Calculated properties

| Compound | System | Method | Remark | Result |
|---|---|---|---|---|
| clean GaN(10-10) slab | surface Ga atom (bonded to 3 N, and to O of the adsorbate; level with the adsorbate-free surface's top heavy atom) beside intact adsorbed W(CO)6, adsorbed at a surface density of 1.01 × 10¹⁴ per cm² | PBEsol ΔSCF on r2SCAN+rVV10 geometries | its lab check passed, but had no case like this; its calibration, in a metal, may not carry over; at best metastable, as a reacted form is lower | binding energy E_b of the gallium 2p3/2 level with respect to the vacuum level of the surface without adsorbates (calibrated to one measured line) 1121.89 eV |
| bare In0.5Ga0.5As(110) | surface Ga atom (bonded to 3 As, and to O of the adsorbate; 0.4 Å below the adsorbate-free surface's top heavy atom) beside reacted H2O2 (split into OH (on As) and OH (on Ga)), coverage 0.69 per nm² | r2SCAN ΔSCF on r2SCAN+rVV10 geometries | its lab check passed, but had no case like this; the alloy is an ordered stand-in; its calibration, in a metal, may not carry over; other products may be lower | binding energy E_b of the gallium 2p3/2 level with respect to the vacuum level of the surface without adsorbates (calibrated to one measured line) 1121.33 eV |
| bare β-Ga2O3(010) | surface Ga atom (bonded to H and 3 O; level with the adsorbate-free surface's top heavy atom) beside reacted trisilylamine (split into H8NSi3 (on Ga and O) and H (on Ga)), coverage 0.73 per nm² | PBEsol ΔSCF on r2SCAN+rVV10 geometries | its lab check passed, but had no case like this; the surface is metastable, as it has a lower form; its calibration, in a metal, may not carry over; other products may be lower | binding energy E_b of the gallium 2p3/2 level with respect to the vacuum level of the surface without adsorbates (calibrated to one measured line) 1123.07 eV |
| bare Cu(111) | Ga atom (bonded to 3 Cu of the surface) of reacted GaI3 (split into GaI (on Cu) and 2 × I (on Cu)), coverage 1.14 per nm² | RPBE ΔSCF on r2SCAN+rVV10 geometries | its lab check passed, but had no case like this; its calibration, in a metal, may not carry over; other products may be lower | Ga 2p3/2 core-level binding energy relative to E_F (calibrated against one experimental peak) 1116.60 eV |